Calculated properties

Compound	System	Method	Remark	Initial-state O 1s binding-energy shift (relative to its element's mean in the defect-free film) [eV]	Initial-state O 1s binding-energy shift (relative to the same atom without the defect) [eV]
amorphous InGaZnO4 (cooled at 3 K/ps)	O atom (bonded to 1 In, 2 Ga and 1 Zn; 3.78 Å from the defect) at an O vacancy holding two H (charge +2; as one H on metal and a hydroxyl; the missing O was bonded to 3 Ga; nearest metals Ga at 1.6 Å, Ga at 2.1 Å, Ga at 2.7 Å, Ga at 2.9 Å and In at 3.4 Å)	r2SCAN	not checked against measurements; a learned potential made the glass; includes a lasting rearrangement of the glass; without the cell's charged background, about 0.2 eV higher per unit of positive charge; with the core hole its sign may differ	0.28	-0.12